AlInN3Y (#156), neutral V_Al, 24 atoms/cell by GGA-PBE -> mean radial shift ⟨Δr⟩ of the defect's first neighbours (negative if inward) 0.167 Å, maximum displacement of a host atom from its unrelaxed position 0.202 Å
CuAu-type BiNa, neutral V_Na, 32 atoms/cell by GGA-PBE -> mean radial shift ⟨Δr⟩ of the defect's first neighbours (negative if inward) -0.070 Å, maximum displacement of a host atom from its unrelaxed position 0.214 Å
Li2O3Si (#36), neutral V_Si, 36 atoms/cell by r²SCAN -> mean radial shift ⟨Δr⟩ of the defect's first neighbours (negative if inward) -0.144 Å, maximum displacement of a host atom from its unrelaxed position 0.772 Å
rock-salt PbSe (Fm-3m), neutral Se vacancy, 32-atom cell by rev-vdW-DF2 -> mean radial shift ⟨Δr⟩ of the defect's first neighbours (negative if inward) -0.085 Å, maximum displacement of a host atom from its unrelaxed position 0.085 Å
PtSSe5Sn2 (#156), neutral Se_Sn (site 1 of 2), 36 atoms/cell by rev-vdW-DF2 -> mean radial shift ⟨Δr⟩ of the defect's first neighbours (negative if inward) -0.023 Å, maximum displacement of a host atom from its unrelaxed position 0.038 Å
S7SeSn3Ti (#8), neutral V_Sn (next to 6 S), 24 atoms/cell by r²SCAN -> mean radial shift ⟨Δr⟩ of the defect's first neighbours (negative if inward) -0.163 Å, maximum displacement of a host atom from its unrelaxed position 0.949 Å
Ti2CN (P4/mmm), neutral N-on-C antisite, 32-atom cell by GGA-PBE -> mean radial shift ⟨Δr⟩ of the defect's first neighbours (negative if inward) 0.015 Å, maximum displacement of a host atom from its unrelaxed position 0.033 Å
S2Se2TaW (#156), neutral Se_Ta, 24 atoms/cell by PBE+D3(BJ) -> mean radial shift ⟨Δr⟩ of the defect's first neighbours (negative if inward) 0.118 Å, maximum displacement of a host atom from its unrelaxed position 0.254 Å
Al2As2GaP (#156), neutral V_As (next to 3 Al and 1 Ga), (0001) biaxial strain ε = +1.5% (indexed on the ordered crystal's axes), 24 atoms per cell by GGA-PBE -> mean radial shift ⟨Δr⟩ of the defect's first neighbours (negative if inward) -0.129 Å, maximum displacement of a host atom from its unrelaxed position 0.475 Å
Al3As5Ga2 (#1), neutral V_Ga (site 1 of 2), 30 atoms/cell by GGA-PBEsol -> mean radial shift ⟨Δr⟩ of the defect's first neighbours (negative if inward) -0.272 Å, maximum displacement of a host atom from its unrelaxed position 0.283 Å
Hf2IPSi2 (#99), neutral V_P, 24 atoms/cell by GGA-PBE -> mean radial shift ⟨Δr⟩ of the defect's first neighbours (negative if inward) 0.068 Å, maximum displacement of a host atom from its unrelaxed position 0.151 Å
Ga2Li3 (#166), neutral V_Ga, 35 atoms/cell by GGA-PBEsol -> mean radial shift ⟨Δr⟩ of the defect's first neighbours (negative if inward) -0.154 Å, maximum displacement of a host atom from its unrelaxed position 2.219 Å
Na3OCl (Pm-3m), neutral Cl vacancy, 40-atom cell by r²SCAN -> mean radial shift ⟨Δr⟩ of the defect's first neighbours (negative if inward) 0.021 Å, maximum displacement of a host atom from its unrelaxed position 0.021 Å
C4Nb3Zr (#166), neutral V_Nb (site 2 of 2), 32 atoms/cell by GGA-PBEsol -> mean radial shift ⟨Δr⟩ of the defect's first neighbours (negative if inward) 0.035 Å, maximum displacement of a host atom from its unrelaxed position 0.064 Å
Bi3Rb2 (#69), neutral V_Rb (8-fold site), 30 atoms/cell by GGA-PBE -> mean radial shift ⟨Δr⟩ of the defect's first neighbours (negative if inward) -0.011 Å, maximum displacement of a host atom from its unrelaxed position 0.220 Å
GaIn4N8Sc3 (#156), neutral In_Sc (site 2 of 3), 48 atoms/cell by r²SCAN -> mean radial shift ⟨Δr⟩ of the defect's first neighbours (negative if inward) 0.065 Å, maximum displacement of a host atom from its unrelaxed position 0.130 Å